LAK ΔSCF on r2SCAN geometries predicts that a Ga atom (with a share of the trapped electrons; neighbours O at 1.90, 1.91 and 2.06 Å; nearest metal Zn at 2.50 Å; 1.68 Å from the defect) at an O vacancy (charge 0; the missing O was bonded to 2 Ga and 1 Zn; nearest metals Zn at 1.4 Å, Ga at 1.7 Å, Ga at 2.8 Å, Ga at 3.6 Å and In at 3.7 Å) in low-density non-crystalline InGaZnO4 (mass density 5.24 g/cm³) (remark: not checked against measurements; a learned potential made the glass) has a Ga 2p core-level shift (CLS) from the mean Ga binding energy in the pristine film of -0.35 eV.